First-principles data

At the r2SCAN+rVV10 level, a surface Zr atom (bonded to 6 O, and to O of the adsorbate; 0.8 Å below the adsorbate-free surface's top heavy atom; one of 2 alike) beside intact adsorbed acetic acid on clean (-111)-oriented monoclinic ZrO2 surface (coverage 0.75 × 10¹⁴ cm⁻²) (remark: at best metastable, as a reacted form is lower) shows a d_min(Zr–O) of 1.99 Å, a largest bonded Zr–O distance of 2.46 Å and an interatomic distance of the Zr-O bond (substrate to adsorbate) of 2.28 Å.